When the gas-phase insertion Ru(CH3)Cp(CO)2 + SiF2 → Ru(SiF2CH3)Cp(CO)2 is calculated with ωB97X-D3(BJ), the Ru Hirshfeld charge (product) is 0.25 e and the Si Hirshfeld charge (product) is 0.32 e. When Na migration by the vacancy mechanism in IrAl (space group Pm-3m) (on Al's site, paired with a vacancy of Al) is calculated with optB86b-vdW on r2SCAN geometries (remark: not checked against measurements; an upper bound; activation energies built on it missed their lab check), the Em (3D) is 2.28 eV and the E_saddle,max (solute hops) − E_min (solute–vacancy pair) is 2.28 eV.